Calculated properties

dhcp Al | DFT-PBEsol | density of states within about 0.2 eV of the Fermi energy: 0.407 states/eV per atom
trigonal TaSi₃C₄ [P3m1, trigonal] | DFT-PBEsol | density of states within about 0.2 eV of the Fermi energy: 0.300 states/eV per atom
tetragonal RbBaInP₂ [P4̄m2, tetragonal] | DFT-PBE (remark: doubtful) | density of states within about 0.2 eV of the Fermi energy: 0.153 states/eV per atom
tetragonal ordered CdSe₀.₂Te₀.₈ [I4/mmm, tetragonal] | revTPSS | density of states within about 0.2 eV of the Fermi energy: 0.403 states/eV per atom
AgAlO2 [P4/mmm], on the lattice of AgGaO2 | DFT (r2SCAN) (remark: doubtful) | density of states within about 0.2 eV of the Fermi energy: 0.094 states/eV per atom
VAsBr, nanosheet, +3% in-plane biaxial strain | DFT-PBEsol | density of states within about 0.2 eV of the Fermi energy: 0.861 states/eV per atom | spin polarisation near the Fermi level: -35.89 % | maximum spin magnetic moment on a single atom: 0.397 μ_B | strain energy: 15.59 meV atom⁻¹ | mean in-plane 2D stress (positive = tensile): 2.557 N/m
rhombohedral CuZnGe₂O₆ [R3, rhombohedral] | PBE+U (remark: doubtful) | density of states within about 0.2 eV of the Fermi energy: 0.440 states/eV per atom | maximum spin magnetic moment on a single atom: 0.594 μ_B
rhombohedral RhPt [R3̄m, rhombohedral] | WC | density of states within about 0.2 eV of the Fermi energy: 1.676 states/eV per atom | average vF: 4.368 10⁵ m/s
tetragonal Pb₂BiNbO₆ [P4/mmm, tetragonal], using the Ba₂BiNbO₆ cell parameters | DFT-PBE | density of states within about 0.2 eV of the Fermi energy: 0.135 states/eV per atom
orthorhombic Mg₂AuIn [Pmm2, orthorhombic], (010) in-plane biaxial strain of +2%, no out-of-plane cell relaxation | DFT-PBE | density of states within about 0.2 eV of the Fermi energy: 0.347 states/eV per atom | average vF: 9.844 10⁵ m/s | half-trace of the in-plane stress tensor (compression negative): 1.855 GPa
monoclinic W₂MoGeSi₅ [Cm, monoclinic], [001] axis strained uniaxially by +3% | PW91 | density of states within about 0.2 eV of the Fermi energy: 0.129 states/eV per atom
monoclinic AlRh [C2/m, monoclinic] | DFT-PBEsol | density of states within about 0.2 eV of the Fermi energy: 0.508 states/eV per atom | average vF: 5.028 10⁵ m/s